Computed values

wurtzite GaN [#186], complex formed by Li substituting for Ga and As substituting for N, charge -1, spin 1/2, about C3v symmetry, nucleus: Ga with 4 N at 1.96 to 1.97 Å, 3.49 Å from the atom with the most spin
functional: DD-PBE0 on HSE06 geometries
quadrupole coupling eQVzz/h of ⁶⁹Ga: 5.49 MHz
net spin on the atom (in its Voronoi cell): 0.004 electrons